Computed values

Formula & System & Method & Remark & ΔE$_{sw}$ [meV per 5-atom cell] \\
\hline
α-In$_2$Se$_3$-type monolayer In$_2$Se$_2$Te (Se-In-Te-In-Se, bottom to top) & homogeneous switching at fixed cell & r2SCAN meta-GGA & not checked against measurements & 21.99 \\